- (OH + H)/Si(100)-(2×1) (one pair per dimer, all OH on one side of the row), S atom (in COS; bonded to C) of reacted COS (inserted into a surface Si-Si bond), surface coverage 0.85 nm⁻²: HSE06 ΔSCF on r²SCAN+rVV10 geometries (remark: its lab check passed, but had no case like this; the surface is metastable, as it has a lower form; other products may be lower; less sure, as electrons probably drifted into a level that the hole pulls down) BE(S 2p3/2) relative to E_vac of the surface prior to adsorption (single-line experimental calibration) 166.24 eV
- bare anatase TiO2(101), S atom (bonded to H and C, and to Ti of the surface) of intact adsorbed MeSH, coverage 0.86 per nm²: HSE06 ΔSCF on r²SCAN+rVV10 geometries (remark: its lab check passed, but had no case like this) BE(S 2p3/2) relative to E_vac of the surface prior to adsorption (single-line experimental calibration) 169.34 eV